{"compound": "Al6Se5S", "space_group": "P3m1", "system": "+3% biaxial strain in the (0001) plane, other dimensions held", "method": "rev-vdW-DF2", "electron effective mass [m_0]": 0.46}